Q: What does DFT (r2SCAN) give for AuPdNiSc in I-4m2?
A: The bulk elastic modulus is 154 GPa.

Task: estimate the DFT (r2SCAN) result for Mg6Ca6Ba in Immm.
Answer: mean Bader effective charge QB of Ba 0.92 e, mean Bader effective charge QB of Ca 1.10 e and mean Bader effective charge QB of Mg -1.24 e

Task: estimate the DFT (r2SCAN) result for alpha-Sn2Pd.
Answer: plasma frequency 4.92 eV, rms electron group velocity at EF 7.87 ×10⁵ m/s, product of resistivity and mean free path 16.9 ×10⁻¹⁶ Ω m², ωp,min 3.69 eV, plasma frequency along the direction where it is highest 5.44 eV and ρλ product along the best axis 14.3 ×10⁻¹⁶ Ω m²

Q: What does DFT (r2SCAN) give for Mn5NbSc2B2 in P4/mbm?
A: The calculated VBM–CBM gap is 0.00 eV.

Task: estimate the DFT (r2SCAN) result for Ti3Rh4In in Pmma.
Answer: dip position in the reflection spectrum 650 nm and reflectivity at the dip 45 %

Q: What does hybrid DFT (HSE06) give for BiSr3O6 in R-3?
A: The max abs(m) in O atomic spheres is 0.17 μB.

Task: estimate the DFT (r2SCAN) result for Bi2AlTi6 in P-62m.
Answer: Bader volume averaged over Ti sites 14.0 Å3, Bader volume averaged over Al sites 23.0 Å3 and Bader volume averaged over Bi sites 32.8 Å3

Task: estimate the DFT (r2SCAN) result for Pr3SbO7 in Cmcm.
Answer: shear modulus of elasticity 75.7 GPa, Young's modulus 192 GPa, Poisson's coefficient ν 0.27, crystal density 6.73 g/cm³, modulus of hydrostatic compression 133 GPa and universal anisotropy factor AU 0.29

Q: What does hybrid DFT (HSE06) give for PdKF3 in Pm-3m?
A: The calculated direct band gap is 4.04 eV.

Task: estimate the DFT (r2SCAN) result for Al3Zn4AuBa2 in P-4m2.
Answer: unscreened free-electron (Drude) plasma energy 4.37 eV, smallest principal Drude plasma energy ħω_p 3.41 eV, first (lowest) plasmon energy 10.97 eV, plasmonic figure of merit −ε′/ε″ at 633 nm 0.43, solar energy absorption of an opaque layer 37 % and fraction of daylight transmitted by a 10-nm-thick film 29 %

Task: estimate the r2SCAN+rVV10 result for Sr8SbAs5 in I-4 (remark: metallic, and in good metals electrons carry most of the heat).
Answer: Pugh's ratio B/G 1.99, longitudinal wave speed cL 3.81 km s⁻¹, transverse sound velocity 2.09 km s⁻¹, average sound velocity 2.33 km s⁻¹, θD 222 K and glass limit of κ_lat 0.45 W/m·K

Q: What does DFT (r2SCAN) give for Pd5MgSc6 in Immm?
A: The worst-axis ρ0λ is 18.6 ×10⁻¹⁶ Ω m².

Task: estimate the DFT (r2SCAN) result for Rh7Ir4Pt in P-1.
Answer: plasma frequency 6.52 eV, rms electron group velocity at EF 4.61 ×10⁵ m/s, product of resistivity and mean free path 5.83 ×10⁻¹⁶ Ω m², ωp,min 5.60 eV, plasma frequency along the direction where it is highest 7.31 eV and ρλ product along the best axis 4.82 ×10⁻¹⁶ Ω m²

Task: estimate the r2SCAN+rVV10 result for SnAuTlTe2 in P2/c.
Answer: CIELAB lightness L* 75, a* (CIELAB colour) -1, b* -1 and chroma C* 1

Task: estimate the DFT (r2SCAN) result for Au2Rh2Ca7 in Imm2.
Answer: per-atom electron population of the occupied Rh(4d) states 9.1, rhodium 4d band centre (filled states only, Fermi level at zero) -1.62 eV, per-atom electron population of the occupied Au(5d) states 9.9 and gold 5d band centre (filled states only, Fermi level at zero) -4.82 eV

Q: What does DFT (r2SCAN) give for Ga2CoTa6 in P-62m?
A: The EFG Vzz (Co) is 4.16 ×10²¹ V/m², the ηQ(Co) is 0.00, the magnitude of CQ(Co) is 42.2 MHz, the highest nuclear quadrupole resonance frequency of cobalt is 9.05 MHz, the EFG Vzz (Ga) is 5.39 ×10²¹ V/m² and the ηQ(Ga) is 0.00.